r2SCAN+rVV10 with HSE06 band edges gives Gd$_{2}$Ti$_{2}$O$_{7}$ (110) [Fd$\bar{3}$m] with a MoGe$_{2}$ (101) [Pnma] overlayer (remark: this method failed a lab check: a barrier's change between two metals on one substrate; 4f levels left out) an electron barrier of 0.96 eV and a hole barrier of 3.53 eV.